DFT results

With HSE, we obtain for cubic Ba24W7O48S in No. 225 a ΔE_f of -2.56 eV/atom.